Computed values

C on Si's site near the interface of nitrided SiO2 on the polar faces of 4H-SiC, 5.6 Å into the amorphous SiO2 from interface 2, the C face, (000-1), of 4H-SiC against nitrided SiO2, at a site bonded to 4 O, Fermi level at the VBM of 4H-SiC, against graphite and Si
functional: DFT-HSE06
remark: one site in one model; not checked against measurements
formation energy of the 0 charge state: 6.97 eV

a Si vacancy near the interface of SiO2 on relaxed Si0.25Ge0.75(001), 0.2 Å into the amorphous SiO2 from interface 1, at a site bonded to 2 O + 2 Si, Fermi level at the VBM of Si0.25Ge0.75, against Si
functional: DFT-r2SCAN
remark: one site in one model; the defect moves or rebonds away from this site; includes a wider rearrangement of the stack; not converged with the cell's size; not checked against measurements
formation energy of the -2 charge state: 2.83 eV

atomic H adsorbed on Mo(110) precovered with 1.1 PhMe per nm², surface cell area 1.75 nm²
functional: rev-vdW-DF2
remark: this method missed its lab check on clean surfaces
formation energy relative to H$_{2}$(g): -0.72 eV

O vacancy near the interface of SiO$_{2}$ on Si$_{0.75}$Ge$_{0.25}$(110) strained to Si, 5.1 Å deep in amorphous SiO$_{2}$ from interface 1, site coordinated to 2 Si, E$_{F}$ = 0 measured from the Si$_{0.75}$Ge$_{0.25}$ VBM, molecular O$_{2}$ reference
functional: HISS
remark: one site in one model; the carrier is trapped on other atoms nearby; its rebonding leaves an atom further out short of a bond; the defect moves or rebonds away from this site; not checked against measurements
formation energy of the +1 charge state: 6.96 eV

CH$_{2}$ on Rh(111) + 2.5 Me-amd/nm² precoverage, 1.57 nm² cell, Me-amd: N,N'-dimethylacetamidinate
functional: optB88-vdW//rev-vdW-DF2
remark: the same calculation in rev-vdW-DF2 missed its lab check on clean surfaces
energy of formation from CH$_{4}$(g) and H$_{2}$(g): 0.82 eV

Pt(CH2)(CH3)2Cp adsorbed on Pt(111)
functional: RPBE//rev-vdW-DF2
remark: the same calculation in rev-vdW-DF2 missed its lab check; an adsorbate's ring lies on the surface, and has nearly left its metal; some starts fell apart, so it may be short-lived
energy of formation from Pt(s), CH$_{4}$(g) and H$_{2}$(g): 10.05 eV

CH2CH2CO adsorbed on Ir(100)
functional: RPBE//rev-vdW-DF2
remark: the same calculation in rev-vdW-DF2 missed its lab check
formation energy w.r.t. CH$_{4}$(g) + H$_{2}$O(g) + H$_{2}$(g): 3.46 eV

zinc substituting for hafnium near the interface of amorphous HfO$_{2}$ on amorphous InGaZn$_{4}$O$_{7}$, site 5.9 Å deep on the a-HfO$_{2}$ side of interface 1, coordinated by 6 O, E$_{F}$ = E$_{VBM}$(a-InGaZn$_{4}$O$_{7}$), μ_Zn and μ_Hf from bulk hcp Zn and hcp Hf
functional: DFT-HSE06
remark: one site in one model; a hybrid's energy for a metal is a doubtful reference; not checked against measurements
formation energy of the -1 charge state: 11.56 eV
formation energy of the -2 charge state: 12.90 eV

hydrogen interstitial near the interface between monoclinic ZrO$_{2}$(001) and amorphous SiO$_{2}$, a-SiO$_{2}$ at 0.4 Å from interface 1, q = +1 with 1 bonded O, q = -1 with 2 bonded Zr, Fermi level at E$_{V}$ of monoclinic ZrO$_{2}$, against gas-phase H$_{2}$ molecules
functional: DFT-r2SCAN
remark: one site in one model; not checked against measurements
formation energy of the +1 charge state: -2.96 eV

near-interfacial V_O in an amorphous Y$_{2}$O$_{3}$/SiO$_{2}$ bilayer, both layers amorphous, a-SiO$_{2}$ side, 5.6 Å from interface 1, site with 2 Si nearest neighbors, Fermi level at the valence band maximum of a-Y$_{2}$O$_{3}$, O$_{2}$ molecule reference
functional: HISS
remark: one site in one model; includes a wider rearrangement of the stack; an unsure charge correction; not checked against measurements
formation energy of the +2 charge state: 1.30 eV

adsorbed CCHCHC on Al-terminated Ni$_{2}$Al$_{3}$(10$\bar{1}$1)
functional: optB88-vdW//rev-vdW-DF2
remark: the same calculation in rev-vdW-DF2 missed its lab check
energy of formation from CH$_{4}$(g) and H$_{2}$(g): 4.49 eV

dmap adsorbed on Al/Cu-terminated η2-CuAl(001) (axes b < c < a), dmap: 1-dimethylamino-2-propoxide
functional: optB88-vdW//rev-vdW-DF2
remark: the same calculation in rev-vdW-DF2 missed its lab check
formation energy (gas-phase reference states: CH$_{4}$, H$_{2}$O, NH$_{3}$, H$_{2}$): 1.89 eV